DFT results

trigonal MgAl2C2(0001)/trigonal Te(10-10) interface by r2SCAN+rVV10 with HSE06 band edges -> valence-band offset (MgAl2C2 minus Te) -0.349 eV, conduction-band offset (MgAl2C2 minus Te) 1.77 eV